Within DFT-LDA, a (010)-oriented surface of CaHfSi2 (#38) (thickness t = 8.0 Å) is found to have an E_vac − EF of 3.84 eV.